| crystal | symmetry | system | method | remark | result |
|---|---|---|---|---|---|
| (1 1 0)-oriented LiNa3O5W surface | P-1 | 8.7 Å thin film | GAM | - | electron affinity (EA) 1.4 eV |
| GeHg2Se4 | I-4 | Ga_Hg center (site 2 of 2), site fraction 1/10 | HSE06 | doubtful: the k-mesh, or the interpolation on it, may be too coarse | energy of substitution 0.1 eV |
| CaGe2P2 | R-3m | Ar_i^0 center, supercell of 35 atoms | LDA | - | D(E) averaged from about 0.4 eV below to about 0.4 eV above EF 0.144 states/eV per atom |
| (0 0 1)-oriented In6Ti5 surface | Immm | 19.8 Å thin film | PBEsol | - | D(E) averaged from about 0.2 eV below to about 0.2 eV above EF 0.991 states/eV per atom |
| ordered Hf0.5Ti0.5S2 | P21/m | S_i^0 center, supercell of 36 atoms | r²SCAN+D3(BJ) | - | maximum atomic displacement in the host lattice 1.062 Å |
| AgAuSn | F-43m | Sn_Ag^0 center, 24-atom simulation cell, with respect to the elemental phases | MS-B86bl | - | E_form -0.4 eV |
| (10-10)-oriented Al3Ga2RuSc3 surface | P-62m | 5.7 Å thin film | MACE-MPA-0 (machine-learned potential) | - | surface energy γ 1.4 J/m2 |
| Sc5Ge2Te2 | Cmce | neutral Sc-on-Ge antisite, 36-atom cell, from the pure elements | r2SCAN | - | E_form 3.8 eV |